Simulation summary

iPrCpH adsorbed on α-cristobalite SiO2(101) with 4.9 single silanols per nm², not dissociated, surface concentration 0.61E14 cm-2 / rev-vdW-DF2//r2SCAN+rVV10 (remark: the same calculation in r2SCAN+rVV10 missed its lab check) / adsorption energy, negative when adsorption is favourable: -0.70 eV
restructured clean m-HfO2(001) after adsorption of 0.9 HF molecules per nm², periodic surface cell, 1.05 nm² in area / r2SCAN+rVV10 / number of back bonds broken in the simulation cell: 0.0
low-density a-InGaZnO4 (ρ = 5.53 g/cm³), In atom (neighbours O at 2.05, 2.07, 2.08, 2.15 and 2.44 Å; nearest metal Zn at 3.00 Å; 4.94 Å from the defect) at an O vacancy (charge +1; the missing O was bonded to 1 In, 1 Ga and 1 Zn; nearest metals Ga at 1.7 Å, Zn at 1.9 Å, In at 2.3 Å, Ga at 2.8 Å and Ga at 3.3 Å) / LAK on r2SCAN geometries (remark: a learned potential made the glass; this form is never the stable one in HSE06) / l = 0 component of the spin population in the atom's PAW augmentation sphere: 0.003 electrons / p-electron spin moment of the atom within its PAW sphere: 0.004 electrons / d-orbital spin population in the atom's PAW sphere: 0.001 electrons
W in Im-3m, free-standing 1.75 nm thick (100) film, 11 atomic layers, 300 K, current along [001] / RPBE on rescaled r2SCAN geometries (remark: not checked against measurements) / ballistic electrical conductance per unit transverse length: 15.9 G₀/nm / ballistic conductance per unit area: 0.699 ×10¹⁵ S/m² / ballistic G/A as a fraction of the bulk value: 0.776 / (σ/τ)/(σ/τ)_bulk at equal constant τ: 0.386
hexagonal close-packed elemental ruthenium, diffusion of the Zr_{Ru}-Vac_{Ru} complex, path: the lowest for long-range travel / RPBE (remark: a rival form or path lies close; the same calculation in PBEsol missed its lab check) / lowest principal value of the migration dipole tensor, P_saddle − ⟨P_ground⟩ with the ground state averaged over its orientations (positive when it dilates the lattice): 0.2 eV / second-largest eigenvalue of the migration dipole tensor P_sad − ⟨Pgs⟩, ground state averaged over its orientations, positive sign for dilation: 6.4 eV / highest principal value of the activation elastic dipole tensor (saddle point minus orientation-averaged ground state, positive for expansion): 10.8 eV
bare rutile SnO2(110), ordered monolayer of the thiol C8H18S (R-SH → RS* + H*, R = octyl, H* on a surface anion), 3.11 molecules/nm², 2 per cell / r2SCAN+rVV10 on rev-vdW-DF2 geometries (remark: not checked against measurements; sensitive to the slab's thickness) / per-molecule reaction energy ΔEr (from the uncoated surface and gaseous reactant, ΔEr < 0 favorable): -2.64 eV
gas-phase reaction SnEt4 + H2O → SnEt3(OH) + C2H6 / transition-state theory on ωB97M-V//PBE0-D3(BJ) (remark: not checked against measurements; the barrier from the reactants' complex may be much higher) / log10 of the rate per molecule in s⁻¹ at a co-reactant partial pressure of 100 Pa and 200 °C: -13.0 / log10 of the rate per molecule in s⁻¹ at a co-reactant partial pressure of 100 Pa and 300 °C: -10.3 / log10 of the rate per molecule in s⁻¹ at a co-reactant partial pressure of 100 Pa and 400 °C: -8.3
nitrogen substituting for oxygen in amorphous indium gallium zinc oxide (In:Ga:Zn = 10:1:1), charge -1, as a nitride ion, with N bonded to In at 2.05 Å, In at 2.09 Å, In at 2.14 Å, In at 2.32 Å / DFT (r2SCAN) (remark: a learned potential made the glass) / harmonic wavenumber of the highest localised defect vibration (host immobilised): 709 cm⁻¹ / Bader charge of that N: -1.52 e